DFT results

* (100) TaTi2LaO8 surface in I-4m2, tetragonal, 3.5 Å film: PBE conduction band minimum below the vacuum level 4.06 eV